Calculated properties

We ran PBEsol on Hf0.5Zr0.5O2 in the antipolar Pbca structure, dual-substituted on the cation sublattice with 6.25% In and 6.25% Ta (relaxed lattice parameters and positions (zero stress), one Hf14Zr14In2Ta2O64 SQS, no configurational averaging) (remark: not checked against measurements) and found that its shortest edge of the pseudocubic cell is 5.003 Å, its middle edge of the pseudocubic cell is 5.059 Å and its longest edge of the pseudocubic cell is 5.228 Å. When (Y, Ti)-codoped Hf0.5Zr0.5O2 in the antipolar Pbca structure (6.25% and 3.12% cation substitution, respectively, with compensating vacancies at 1.56% of O sites) (relaxed lattice parameters and positions (zero stress), one Zr15Hf14Y2TiO63 SQS, no configurational averaging) is calculated with r²SCAN (remark: not checked against measurements), the shortest edge of the pseudocubic cell is 5.053 Å, the middle edge of the pseudocubic cell is 5.084 Å and the longest edge of the pseudocubic cell is 5.259 Å. When Ge-doped antipolar orthorhombic Pbca ZrO2 with 6.25% of the cation sites occupied by Ge (coherent with the (111) plane of the polar phase at +2% biaxial strain, in its own most stable orientation, one SQS supercell (Zr30Ge2O64)) is calculated with r²SCAN (remark: not checked against measurements), the shortest edge of the pseudocubic cell is 5.091 Å, the middle edge of the pseudocubic cell is 5.110 Å and the longest edge of the pseudocubic cell is 5.306 Å. When monoclinic (P21/c) HfO2 with Sc on 6.25% of the cation sites and compensating vacancies on 1.56% of the O sites (clamped to the polar phase's (001) plane at 0% biaxial strain, in its own lowest orientation, one quasi-random Hf30Sc2O63 cell) is calculated with r2SCAN+rVV10 (remark: not checked against measurements), the shortest edge of the pseudocubic cell is 5.019 Å, the middle edge of the pseudocubic cell is 5.224 Å and the longest edge of the pseudocubic cell is 5.250 Å. We ran PBEsol on the P21/c monoclinic phase of Hf0.5Zr0.5O2 with Al dopants at 6.25% of cation sites and charge-neutralizing O vacancies at 1.56% of sites (coherent with the (001) plane of the polar phase at 0% biaxial strain, in its own most stable orientation, one SQS supercell (Hf15Zr15Al2O63)) (remark: not checked against measurements) and found that its shortest edge of the pseudocubic cell is 5.014 Å, its middle edge of the pseudocubic cell is 5.230 Å and its longest edge of the pseudocubic cell is 5.264 Å. We ran PBEsol on monoclinic (P21/c) Hf0.5Zr0.5O2 with Sr on 3.12% of the cation sites and compensating vacancies on 1.56% of the O sites (clamped to the polar phase's (001) plane at +1% biaxial strain, in its own lowest orientation, one quasi-random Zr16Hf15SrO63 cell) (remark: not checked against measurements) and found that its shortest edge of the pseudocubic cell is 5.090 Å, its middle edge of the pseudocubic cell is 5.252 Å and its longest edge of the pseudocubic cell is 5.305 Å. When ZrO2 in the antipolar Pbca structure, dual-substituted on the cation sublattice with 3.12% Al and 3.12% Ta (relaxed lattice parameters and positions (zero stress), one Zr30AlTaO64 SQS, no configurational averaging) is calculated with r²SCAN (remark: not checked against measurements), the shortest edge of the pseudocubic cell is 5.031 Å, the middle edge of the pseudocubic cell is 5.084 Å and the longest edge of the pseudocubic cell is 5.249 Å. When non-polar orthorhombic (Pbcn) HfO2 with Ga on 12.5% of the cation sites and Ta on 12.5% of the cation sites (stress-free, one quasi-random Hf24Ga4Ta4O64 cell) is calculated with PBEsol (remark: not checked against measurements), the shortest edge of the pseudocubic cell is 4.849 Å, the middle edge of the pseudocubic cell is 5.136 Å and the longest edge of the pseudocubic cell is 5.677 Å. We ran PBEsol on antipolar orthorhombic (Pbca) HfO2 with Al on 3.12% of the cation sites, Gd on 3.12% of the cation sites and compensating vacancies on 1.56% of the O sites (stress-free, one quasi-random Hf30AlGdO63 cell) (remark: not checked against measurements) and found that its shortest edge of the pseudocubic cell is 4.999 Å, its middle edge of the pseudocubic cell is 5.059 Å and its longest edge of the pseudocubic cell is 5.214 Å. We ran PBEsol on Mg-doped tetragonal (P42/nmc) HfO2 with Mg on 6.25% of cation sites and compensating vacancies on 3.12% of O sites (coherent with the (111) plane of the polar phase at +2% biaxial strain, in its own most stable orientation, one SQS supercell (Hf30Mg2O62)) (remark: not checked against measurements; the tetragonal cell is distorted, and is tetragonal only on average) and found that its shortest edge of the pseudocubic cell is 5.075 Å, its middle edge of the pseudocubic cell is 5.082 Å and its longest edge of the pseudocubic cell is 5.164 Å. When monoclinic (P21/c) HfO2 with Y on 6.25% of the cation sites and compensating vacancies on 1.56% of the O sites, with the dopants filling adjacent cation planes in turn, normal to the polar phase's b axis (stress-free, Hf30Y2O63 cell) is calculated with LDA, the shortest edge of the pseudocubic cell is 5.071 Å, the middle edge of the pseudocubic cell is 5.154 Å and the longest edge of the pseudocubic cell is 5.232 Å. When Mg:ZrO2 in the antipolar Pbca phase, 3.12 cation% Mg, with compensating V_O on 1.56% of O sites (coherent with the (001) plane of the polar phase at -1% biaxial strain, in its own most stable orientation, one SQS supercell (Zr31MgO63)) is calculated with r2SCAN+rVV10 (remark: not checked against measurements), the shortest edge of the pseudocubic cell is 5.008 Å, the middle edge of the pseudocubic cell is 5.118 Å and the longest edge of the pseudocubic cell is 5.209 Å.